Formula  System  Functional  Remark  Result
β-Si$_3$N$_4$(0001) with respective NH$_2$ and NH surface densities of 6.0 and 6.0 nm⁻²  reaction N-H* + SiH3(NiPr2) → N-SiH2(NiPr2)* + H2 (first ligand exchange), slab area 1.50 nm² per cell  r²SCAN+rVV10  -  newly formed Si–N bond distance in the final state 1.70 angstrom
amorphous Si2N2O with 1.7 NH2, 3.4 OH and 3.4 NH per nm²  reaction N-H* + SiH3Me → N-SiH2Me* + H2 (SiH3Me = methylsilane), 1.18 nm² cell  r²SCAN+rVV10  its edge-sharing tetrahedra may be unusually reactive; one patch of a glass that a learned potential made; the slab has a lower form  newly formed Si-N bond length in the product 1.73 angstrom
GaN(0001) with H background coverage around the reaction site  reaction SiH2(g) + NH2* → NH(SiH3)* (insertion in a surface bond) at a surface Ga atom, 75% H coverage of the top-layer atoms, H bonded to a neighbouring Ga, lateral cell area 1.05 nm²  r²SCAN+rVV10  the surface rearranged as it relaxed  new Si-N bond length in the product 1.69 angstrom; new Si-H bond length in the product 1.47 angstrom
silanol-terminated SiO$_2$(101) in the α-cristobalite structure, α$_{OH}$ = 4.9 OH/nm² (single silanols only)  reaction O-SiH2(NHtBu)* + NH3 → O-SiH2(NH2)* + tBuNH2 (co-reactant's ligand exchange; following O-H* + SiH2(NHtBu)2 → O-SiH2(NHtBu)* + tBuNH2; the grafted Si is bonded to one O of the surface), periodic surface cell, 1.63 nm²  r²SCAN+rVV10  -  new Si-N bond length in the product 1.75 angstrom; new H-O bond length in the product 0.97 angstrom
AlN(0001) with 0.75 ML NH$_2$ + 0.25 ML NH$_3$ on the surface Al atoms  reaction N-H* + SiMe2(NMe2)2 → N-SiMe2(NMe2)* + HNMe2 (SiMe2(NMe2)2 = bis(dimethylamino)dimethylsilane), simulation cell cross-section 1.00 nm²  r²SCAN+rVV10  includes a surface proton's move; the polar slab has an unscreened field  newly formed Si-N bond length in the product 1.83 angstrom